a RhSn2(110) slab (space group I4/mcm) (half a layer of Sn termination above Sn) was studied in r2SCAN meta-GGA, where its E_surf equals 0.82 J/m2.

Within r2SCAN meta-GGA, a Chevrel-phase CuMo3S4(001) slab (space group P-1) (Cu termination above S) is found to have an E_surf of 0.59 J/m2.

Within r2SCAN meta-GGA, an Al3Co5(110) slab (space group Cmmm) (half a layer of CoAl termination above CoAl and 2 Co) is found to have an E_surf of 2.55 J/m2.

The (112) surface of Y2Ni3PdGa4 (space group P-4m2) (ending in NiGa over Y2NiPdGa2) was studied in r2SCAN meta-GGA, where its E_surf equals 1.33 J/m2.

a MoPt2-type Pt2V(110) slab (Pt2V termination above Pt2V) was studied in r2SCAN meta-GGA, where its E_surf equals 2.06 J/m2.

Within r2SCAN meta-GGA, a CdCu2S3SeSn(010) slab (space group Cm) (CuS termination above CdSnSeS) is found to have an E_surf of 0.58 J/m2.

Within r2SCAN+rVV10, a (0001) slab of carbon (C) (space group P63/mmc) (C termination above C and C) is found to have an E_surf of 0.18 J/m2. As measured, C (graphite, P63/mmc) has a surface energy of 0.11 J/m² ((0001) face, basal plane, approximate).

Within r2SCAN meta-GGA, a Ni3PdSi4(012) slab (space group P21/m) (4 Si termination above Ni3Pd) is found to have an E_surf of 1.54 J/m2.

Within r2SCAN meta-GGA, an Ag2F8PdSn(110) slab (space group P-1) (F termination above F and F) is found to have an E_surf of 0.13 J/m2.

The (010) surface of PtSnS (space group Pca21) (ending in S over Pt) was studied in r2SCAN meta-GGA, where its E_surf equals 0.63 J/m2.

a BaGa2Si2Sr(0001) slab (space group P-3m1) (half a layer of Ba termination above Ga) was studied in r2SCAN meta-GGA, where its E_surf equals 0.94 J/m2.

a hexagonal zirconium monophosphide(10-10) slab (P (out of Zr2P) termination above 2 Zr (out of Zr2P) and 2 P) was studied in r2SCAN meta-GGA, where its E_surf equals 1.37 J/m2.

The (111) surface of Sr8Rh5 (space group Pm-3m) (ending in half a plane of Rh over 4 Sr) was studied in r2SCAN meta-GGA, where its E_surf equals 0.52 J/m2.

Within r2SCAN meta-GGA, an Ag2Zr(110) slab (space group I4/mmm) (Ag2Zr termination above Ag2Zr) is found to have an E_surf of 1.35 J/m2.

a MgNi4Y(100) slab (space group F-43m) (half a layer of Mg termination above 2 Ni) was studied in r2SCAN meta-GGA, where its E_surf equals 1.82 J/m2.

Within r2SCAN+U, a Mg4MnO5(101) slab (space group C2/m) (Mg4MnO5 termination above Mg4MnO5) is found to have an E_surf of 1.00 J/m2.